First-principles data

Q: What does PBE with spin-orbit coupling, by independent particles and with the shift to HSE06's gap give for Sc3RhO6 (R-3) (gap: HSE06, wavelength: 589, thickness: 500)?
A: The electronic permittivity by independent particles with spin-orbit coupling is 4.77.

Task: estimate the PBE with spin-orbit coupling, by independent particles and with the shift to HSE06's gap result for CuBiSCl2 (Cmcm, No. 63) (gap: HSE06, wavelength: 1550, thickness: 500).
Answer: electronic permittivity by independent particles with spin-orbit coupling 9.01

Q: What does PBE with spin-orbit coupling, by independent particles and with the shift to HSE06's gap give for IrTe6Br3 (R-3c, No. 167) (gap: HSE06, wavelength: 589, thickness: 500)?
A: The electronic permittivity by independent particles with spin-orbit coupling is 11.82.

Task: estimate the PBE with spin-orbit coupling, by independent particles and with the shift to HSE06's gap result for Cs3Ag3Bi2 (R-3m) (gap: HSE06, wavelength: 589, thickness: 500).
Answer: electronic permittivity by independent particles with spin-orbit coupling 8.98